[B2GP-PLYP-D3(BJ)//ωB97X-D3(BJ)] gas-phase dissociative electron attachment e⁻ + WOCl4(OMe2) → WOCl3(OMe2) + Cl⁻ (remark: not checked against measurements): thermodynamic threshold energy at 0 K = -0.77 eV
[r2SCAN-D4//ωB97X-D3(BJ)] gas-phase dissociative electron attachment e⁻ + MoOCl(NMe2) → MoCl(NMe2)⁻ + O (remark: not checked against measurements; a ground state's spin is unsure): thermodynamic threshold energy at 0 K = 5.62 eV